DFT results

r2SCAN shifted to the HSE06 gap predicts that Na1 O6 Os1 Te1 (P312) has a computed onset above band gap of 0.07 eV, an onset of direct absorption at 10 per μm of 2.50 eV, a direct absorption at 589 nm of 0.00 per μm and an efficiency of an ideal solar cell 0.5 μm thick by direct absorption of 16.1 %.
r2SCAN shifted to the HSE06 gap gives Cu1 O6 Pt1 Ta1 (P4$_2$nm) a computed onset above band gap of 0.06 eV, an onset of direct absorption at 10 per μm of 1.71 eV, a direct absorption at 589 nm of 31 per μm and an efficiency of an ideal solar cell 0.5 μm thick by direct absorption of 30.0 %.
r2SCAN+rVV10 shifted to the HSE06 gap predicts that Au1 I3 Rb1 (C2/m) has a computed onset above band gap of 0.07 eV, an onset of direct absorption at 10 per μm of 1.18 eV, a direct absorption at 589 nm of 35 per μm and an efficiency of an ideal solar cell 0.5 μm thick by direct absorption of 27.4 %.
r2SCAN shifted to the HSE06 gap + SOC gives Na1 Pa1 Se4 Tl2 (P2/m) a computed onset above band gap of 0.86 eV, an onset of direct absorption at 10 per μm of 2.79 eV, a direct absorption at 589 nm of 1.7 per μm and an efficiency of an ideal solar cell 0.5 μm thick by direct absorption of 11.4 %.
r2SCAN shifted to the HSE06 gap predicts that PtU2S4 (Fdd2) has a computed onset above band gap of 0.03 eV, an onset of direct absorption at 10 per μm of 1.70 eV, a direct absorption at 589 nm of 29 per μm and an efficiency of an ideal solar cell 0.5 μm thick by direct absorption of 31.3 %.
r2SCAN shifted to the HSE06 gap predicts that Dy1 N2 Y1 (P4/mmm) (remark: 4f levels left out) has a computed onset above band gap of 0.34 eV, an onset of direct absorption at 10 per μm of 1.47 eV, a direct absorption at 589 nm of 20 per μm and an efficiency of an ideal solar cell 0.5 μm thick by direct absorption of 23.6 %.
r2SCAN+U+rVV10 shifted to the HSE06 gap gives Tl2MoI2Cl4 (C2/m) a computed onset above band gap of 0.66 eV, an onset of direct absorption at 10 per μm of 2.86 eV, a direct absorption at 589 nm of 1.0 per μm and an efficiency of an ideal solar cell 0.5 μm thick by direct absorption of 12.8 %.
r2SCAN+rVV10 shifted to the HSE06 gap gives KCrP2Se5S2 (C2) a computed onset above band gap of 0.00 eV, an onset of direct absorption at 10 per μm of 2.94 eV, a direct absorption at 589 nm of 0.00 per μm and an efficiency of an ideal solar cell 0.5 μm thick by direct absorption of 9.3 %.
r2SCAN+rVV10 shifted to the HSE06 gap predicts that Mo1 Se1 Te3 W1 (P3m1) has a computed onset above band gap of 0.95 eV, an onset of direct absorption at 10 per μm of 1.64 eV, a direct absorption at 589 nm of 31 per μm and an efficiency of an ideal solar cell 0.5 μm thick by direct absorption of 3.6 %.
r2SCAN+rVV10 shifted to the HSE06 gap predicts that Cl12 Os1 Se2 (Fdd2) has a computed onset above band gap of 0.09 eV, an onset of direct absorption at 10 per μm of 2.89 eV, a direct absorption at 589 nm of 1.0 per μm and an efficiency of an ideal solar cell 0.5 μm thick by direct absorption of 16.3 %.
r2SCAN shifted to the HSE06 gap predicts that Cu1 F6 Rb1 Zn1 (Imma) has a computed onset above band gap of 0.14 eV, an onset of direct absorption at 10 per μm of 3.11 eV, a direct absorption at 589 nm of 0.00 per μm and an efficiency of an ideal solar cell 0.5 μm thick by direct absorption of 7.3 %.
r2SCAN+rVV10 shifted to the HSE06 gap predicts that As1 Hg3 I3 (Pm) has a computed onset above band gap of 0.03 eV, an onset of direct absorption at 10 per μm of 1.91 eV, a direct absorption at 589 nm of 13 per μm and an efficiency of an ideal solar cell 0.5 μm thick by direct absorption of 30.8 %.
r2SCAN+rVV10 shifted to the HSE06 gap predicts that Rb2KUTe4 (P2/m) has a computed onset above band gap of 0.14 eV, an onset of direct absorption at 10 per μm of 1.69 eV, a direct absorption at 589 nm of 18 per μm and an efficiency of an ideal solar cell 0.5 μm thick by direct absorption of 27.4 %.
r2SCAN+rVV10 shifted to the HSE06 gap predicts that Ca2SbBr (C2/c) has a computed onset above band gap of 0.38 eV, an onset of direct absorption at 10 per μm of 2.42 eV, a direct absorption at 589 nm of 3.2 per μm and an efficiency of an ideal solar cell 0.5 μm thick by direct absorption of 17.0 %.
r2SCAN+U shifted to the HSE06 gap gives Mn1 O8 P2 Ti1 (R3) a computed onset above band gap of 0.33 eV, an onset of direct absorption at 10 per μm of 2.98 eV, a direct absorption at 589 nm of 0.00 per μm and an efficiency of an ideal solar cell 0.5 μm thick by direct absorption of 7.2 %.
r2SCAN shifted to the HSE06 gap predicts that As2 Ba1 Zn2 (P-3m1) has a computed onset above band gap of 0.61 eV, an onset of direct absorption at 10 per μm of 2.18 eV, a direct absorption at 589 nm of 7.7 per μm and an efficiency of an ideal solar cell 0.5 μm thick by direct absorption of 18.7 %.